First-principles data

Within r2SCAN+rVV10, a shorted capacitor of wurtzite Al0.67Sc0.33N (0001) between Mo(110) electrodes (8 cation planes thick, ordered alloy with zigzag chains of the rarer cation, bcc Mo strained to fit the film, abrupt single-domain model, with W in place of the metal of the electrode's first plane at its top interface, polarized toward the top interface, at the interface that the polarization points away from) (remark: not checked against measurements) is found to have a N_contacts/A for N(film)–Mo(electrode) of 19.3 per nm², a length of the shortest contact between nitrogen in the film and molybdenum in the electrode of 2.07 angstrom, an average N(film)–Mo(electrode) bond length of 2.33 angstrom, a N_contacts/A for Al(film)–Mo(electrode) of 13.3 per nm², a length of the shortest contact between aluminum in the film and molybdenum in the electrode of 2.66 angstrom and an average Al(film)–Mo(electrode) bond length of 2.92 angstrom.